With r²SCAN shifted to the HSE06 gap, we obtain for ZnSnS<sub>3</sub>O<sub>12</sub> (R3c, #161) a direct absorption onset at α = 1 μm⁻¹ of 5.00 eV, a calculated excess of the optical onset over the energy gap of 0.42 eV, a direct absorption onset at α = 10 μm⁻¹ of 7.27 eV, an absorption coefficient at 589 nm from direct transitions of 0.00 per μm and a η<sub>max</sub> of an ideal 0.5 μm thick solar cell (direct transitions only) of 0.0 %. Calculations on CaSr<sub>2</sub>TeO<sub>6</sub> (R-3, #148) with DFT-r2SCAN yield a DOS effective mass m<sub>d</sub>* of the conduction band of 0.51 mₑ, a CB effective density of states at 300 K of 9.2e+18 cm⁻³, an energy offset of the second conduction band from the first of 2.28 eV, an effective mass of holes of 3.5 mₑ, a hole DOS mass m<sub>dh</sub> of 9.5 mₑ and an effective valence band density of states (300 K) of 7.4e+20 cm⁻³. With DFT-r2SCAN, we obtain for Mn3Ta2Se8 (Pbam) a calculated band-gap energy (incl. SOC) of 0.00 eV. Calculations on Pt<sub>7</sub>Sc (Fm-3m, #225) with DFT-r2SCAN yield a heat of formation of -0.55 eV atom⁻¹.